Calculated properties

crystal; symmetry; system; method; result
MnRuBr₆; C2/m; -2.4% (010) biaxial strain, out-of-plane dimension fixed; r²SCAN+rVV10; "mean density of states in a window of roughly ±0.2 eV centred on EF 0.396 states/eV per atom; spin polarization near the Fermi level -15.99 %; largest single-site spin moment (m_max) 4.343 μB; energy difference ΔE with respect to the unstrained lattice 7.836 meV per atom; average in-plane stress (σxx + σyy)/2 (tensile > 0) -1.957 GPa"
Ta2N; P-31m; -0.75% biaxial strain in the (0001) plane; rSCAN; mean density of states in a window of roughly ±0.2 eV centred on EF 0.326 states/eV per atom